Computed values

1. YLuNb2O8 [P-1], 2 + 2 superlattice: MACE-MPA-0+D3(BJ) (machine-learned potential) B0 153 GPa
2. HfCo2SiGe [P4/mmm], 2 + 2 superlattice: MACE-MPA-0 (machine-learned potential) B0 181 GPa
3. Al3CuCo2 [Cmmm]: SevenNet-0 (machine-learned potential) B0 159 GPa
4. CuYMgP2 [P3m1]: r2SCAN B0 85 GPa
5. Al2Ta3Zr3 [R32]: MACE-MPA-0 (machine-learned potential) B0 126 GPa
6. Sn2Fe2NbTaLi2 [P-4m2], 1 + 1 superlattice: MACE-MPA-0 (machine-learned potential) B0 176 GPa
7. PtNiFe2V [P2/m], 1 + 1 superlattice: MACE-MPA-0 (machine-learned potential) B0 178 GPa
8. PtCoMg4Ba2 [C2/m], 2 + 2 superlattice: MACE-MPA-0 (machine-learned potential) B0 35 GPa
9. Ga7MgSr2 [P-4m2]: PET-OMat-S (machine-learned potential) B0 44 GPa
10. SnInCu6 [P4/nmm], 2 + 2 superlattice: HSE06 B0 108 GPa
11. Co3Fe3Pd2Pt2 [Pmm2], 1 + 1 superlattice: EAM (force field) B0 189 GPa
12. FeMnNi2 [Pmmm], 3 + 3 superlattice: PBEsol (remark: doubtful) B0 178 GPa
13. Cr4BC [P4/mbm], 2 + 2 superlattice: PBEsol B0 332 GPa
14. PbSnBa2O6 [P4/mmm], 1 + 1 superlattice: PBEsol B0 128 GPa
15. Y2SnGe [C2/m], 2 + 2 superlattice: MACE-MPA-0 (machine-learned potential) B0 68 GPa
16. CaSrO2 [R-3m], 1 + 1 superlattice: PBEsol B0 103 GPa